Simulation summary

Crystal, Space group, Case, Functional, Remark, Result, experiment
AlB2N3, "P6_3mc, #186", at 12 GPa, DD-r2SCANH, -, theoretical smallest direct gap 7.455 eV, -
InGaTe2, "P4/mmm, #123", at 6 GPa, AM05, -, D(E) averaged from about 0.2 eV below to about 0.2 eV above E_F 0.413 states/eV per atom, -
AlB2-type hafnium diboride, -, -, r2SCAN meta-GGA, -, E_form -1.07 eV atom⁻¹, "formation enthalpy -80 kcal/mol, or -1.16 eV/atom (298 K)"
lithium hexafluoroniobate, "Fm-3m, #225", -, DFT (PBEsol), -, G_VRH 18.18 GPa; aggregate Young's modulus Y (VRH) 46.41 GPa; elastic stiffness coefficient c11 67.83 GPa; elastic stiffness coefficient c12 17.89 GPa; elastic stiffness coefficient c44 14.68 GPa, -
HfNbCr4, "F-43m, #216", -, DFT (PBEsol), -, K_0 226 GPa, -
InAlPAs, "Pmm2, #25", under uniaxial strain of +0.75% in the [001] direction, M05, -, theoretical E_gap 2.43 eV, -
W3SiGe5, "C2, #5", under +5.4% shear between [001] and [010], r2SCAN meta-GGA, without LO-TO splitting, maximum zone-center phonon frequency (no LO-TO splitting) 357 cm⁻¹, -
CuAlSeS, Cc, -, r2SCAN+SOC, -, ΔH_mix relative to CuAlSe2 (I-42d) and CuAlS2 (I-42d) 5.260 meV/atom, -
Cu2SiSe3, "Imm2, #44", constrained to the Cu2SiS3 lattice, r2SCAN meta-GGA, doubtful: the gap is so narrow that the bands may be crossed or inverted, theoretical E_gap 0.09 eV, -
Zr4PtCu, "I422, #97", -, DFT (PBEsol), -, resistivity ρ at 300 K 62.7 μΩ cm, -
NiPt3, "Pmmm, #47", constrained to the NiCu3 lattice, EAM (force field), -, lowest zone-centre optic mode frequency (negative when imaginary) 66.68 cm⁻¹, -
Cs2TiBr5I, "I4mm, #107", -0.5% equibiaxial strain in (110), r2SCAN meta-GGA, -, low-frequency dielectric constant 7.4, -
K2MnI5Br, "I4mm, #107", -, DFT (PBEsol), -, E_form -1.03 eV atom⁻¹, -
NbIr2, "Cmcm, #63", -, DFT (PBEsol), -, resistivity ρ at 300 K 34.7 μΩ cm, -
MgLaCu2, "P6_3/mmc, #194", -, DFT (PBEsol), -, K_0 66 GPa, -
Ge3Si2C, "P3m1, #156", -1% equibiaxial strain in (10-10), SG4, -, cell volume per atom 17.7 Å³/atom, -
Ti2MoB6, "P6/mmm, #191", -, r2SCAN meta-GGA, -, D(E) averaged from about 0.2 eV below to about 0.2 eV above E_F 0.329 states/eV per atom, -
LaPt4Al3, "R-3m, #166", +0.75% equibiaxial strain in (11-20), r2SCAN meta-GGA, -, lowest zone-centre optic mode frequency (negative when imaginary) 65.17 cm⁻¹, -
HfPbSi2O8, "I-4m2, #119", -, DFT (PBEsol), -, K_0 189 GPa, -
LiCa2PSe, "P4/mmm, #123", -4.5% equibiaxial strain in (001), r2SCAN meta-GGA, -, "lowest zone-centre optic mode frequency (negative when imaginary) -85.64 cm⁻¹; relative permittivity ε_r (electronic contribution, averaged over directions) 6.185; long-wavelength index of refraction (isotropic average) 2.487", -
SrCaSb, "I4/mmm, #139", -, r2SCAN meta-GGA, -, theoretical E_gap 0.36 eV, -
Ca3GaN3, "P4/mmm, #123", -, rev-vdW-DF2, without LO-TO splitting, maximum zone-center phonon frequency (no LO-TO splitting) 777 cm⁻¹, -
Pb2Hg2ZnS5, "I-4m2, #119", -, PBE0, -, theoretical smallest direct gap 2.225 eV, -
Ti3Pt2Ga, "P4/mmm, #123", -, SG4, -, D(E) averaged from about 0.2 eV below to about 0.2 eV above E_F 0.968 states/eV per atom, -